{"formula": "wurtzite GaN", "sg": "#186", "case": "substitutional magnesium on the gallium site neighboring substitutional zinc on the gallium site, spin state with total moment 1 μB for defect charge -1 and 0 μB for defect charge -2", "xc": "DD-r2SCAN", "remark": "the pair isn't bound at some charges", "configuration-coordinate difference ΔQ between the q = -1 and q = -2 equilibrium geometries [amu^½ Å]": 1.61, "largest atomic displacement between the -1 and -2 charge states [Å]": 0.11}
{"formula": "bixbyite In2O3", "sg": "#206", "case": "substitutional gallium on the indium site neighboring an indium-site vacancy, at In sites with 6 O neighbors (average 2.19 Å) and 6 O neighbors (average 2.19 Å), spin moment 0 μB in the -1 charge state and 1 μB in the -2 charge state, with the -1 charge state in a metastable structure", "xc": "hybrid DFT (HSE06)", "remark": "one charge is never the lowest (negative U)", "configuration-coordinate difference ΔQ between the q = -1 and q = -2 equilibrium geometries [amu^½ Å]": 5.86, "largest atomic displacement between the -1 and -2 charge states [Å]": 0.89}
{"formula": "interstitial O atom in the vicinity of the a-Al2O3/a-InGaZnO4 interface", "case": "d = 1.5 Å from interface 2 (a-InGaZnO4 side), Al_1O_1 neighbour shell at q = 0, Al_1In_2 at q = -2", "xc": "hybrid DFT (HSE06)", "remark": "one site in one model; includes a wider rearrangement of the stack; not converged with the cell's size; this method missed its lab check; includes rebonding", "configuration-coordinate difference ΔQ between the 0 and -2 charge states [amu^½ Å]": 18.0}
{"formula": "monoclinic ZrO2", "sg": "#14", "case": "interstitial nitrogen atom, total magnetization (μB): 0 for q = +1, 1 for q = 0, metastable minimum for q = +1", "xc": "DD-r2SCAN", "remark": "one charge is never the lowest (negative U)", "configuration-coordinate difference ΔQ between the q = +1 and q = 0 equilibrium geometries [amu^½ Å]": 6.48, "largest atomic displacement between the +1 and 0 charge states [Å]": 0.97}
{"formula": "rutile (TiO2)", "case": "substitutional palladium on the titanium site, spin state with total moment 1 μB for defect charge -1 and 2 μB for defect charge -2", "xc": "hybrid DFT (HSE06)", "remark": "depends on the cell's size", "configuration-coordinate difference ΔQ between the q = -1 and q = -2 equilibrium geometries [amu^½ Å]": 2.24, "largest atomic displacement between the -1 and -2 charge states [Å]": 0.15}
{"formula": "diamond cubic Si", "sg": "Fd-3m", "case": "Sb on Si's site next to interstitial Si, net spin 1 μB at charge +2 and 0 μB at charge +1", "xc": "hybrid DFT (HSE06)", "remark": "it has rearranged away from the named sites; the pair isn't bound at some charges", "configuration-coordinate difference ΔQ between the q = +2 and q = +1 equilibrium geometries [amu^½ Å]": 2.26, "largest atomic displacement between the +2 and +1 charge states [Å]": 0.33}
{"formula": "vacancy on the P site near the interface of Al2O3 and In-terminated InP (001)", "case": "4.9 Å into the InP from interface 2, the lower cation-terminated (001) face of InP against Al2O3, at a site bonded to 4 In", "xc": "hybrid DFT (HSE06)", "remark": "one site in one model; this method missed its lab check; includes rebonding", "configuration-coordinate difference ΔQ between the +3 and +1 charge states [amu^½ Å]": 16.2}
{"formula": "A-type La2O3", "case": "substitutional hafnium on the lanthanum site, total magnetization (μB): 0 for q = +1, 1 for q = 0, metastable minimum for q = +1", "xc": "DD-r2SCAN", "remark": "a lower state was found; one charge is never the lowest (negative U)", "configuration-coordinate difference ΔQ between the q = +1 and q = 0 equilibrium geometries [amu^½ Å]": 2.87, "largest atomic displacement between the +1 and 0 charge states [Å]": 0.11}